Ge1 O8 Si2 Sn1 (space group P2/m), +0.75% biaxial strain parallel to (001) | GGA-PBEsol | longest distance from Ge to its first shell of neighbours 1.924 Å | strain normal to the (001) plane -0.804 %